When MgV2O5 (space group Cmcm) (uniaxially strained by +1.2% along [001]) is calculated with DFT-PBEsol, the largest spin moment on one atom is 0.985 μB, the energy relative to the unstrained cell is 0.524 meV/atom and the uniaxial stress, positive in tension is 1.255 GPa.
When Fe2Pt7 (space group P-31m) (uniaxially strained by +1.5% along [0001]) is calculated with DFT-PBEsol, the magnetic moment is 0.93 μB per atom.